{"formula": "Cl-passivated Si(100) (2×1), one Cl per dimer atom, after 6.8 per nm² of Cl-to-F exchange", "case": "one impact of a neutral 25 eV Ar atom, incidence normal to the surface, impact site 0.1 Å from the uppermost Si atom, passing 0.59 Å from F sitting 1.5 Å above the top and 0.10 Å from Si sitting at the top, target at 0 K, taken at the strongest force on the projectile", "xc": "r2SCAN meta-GGA", "remark": "not checked against measurements; one trajectory, not a mean", "E_pot − E_pot(slab at rest, projectile at ∞) [eV]": 8.44}